V$_{3}$ZnO$_{8}$ in Iba2, no. 45 by r2SCAN+U (remark: the magnetic order is undecided) => magnetic moment per atom 0.08 μB/atom
Al$_{31}$NiO$_{48}$ in P1, no. 1 by r2SCAN => magnetic moment per atom 0.01 μB/atom